With r2SCAN, we obtain for a Ga atom (bonded to 4 O; 3.39 Å from the defect) at an O vacancy holding two H (charge 0; as two H on metals; the missing O was bonded to 3 In and 1 Zn; nearest metals In at 1.8 Å, Zn at 2.0 Å, In at 2.2 Å, In at 2.6 Å and Ga at 3.5 Å) in amorphous InGaZnO4 (remark: such values missed their lab check; a learned potential made the glass; includes a lasting rearrangement of the glass) a quadrupole coupling C_Q of ⁷¹Ga of 15.9 MHz and a field-gradient asymmetry η of 0.72.